## clean Rh(111), surface Rh atom (bonded to 9 Rh, and to O of the adsorbate; 0.1 Å above the adsorbate-free surface's top heavy atom; one of 3 alike) beside intact adsorbed Si(OEt)4, at a coverage of 1.01/nm²
r2SCAN on r2SCAN+rVV10 geometries results
Q$_{Bader}$ of Rh (ground state): 0.06 e
net Bader charge of the core-ionized rhodium atom, core-hole charge included: -0.06 e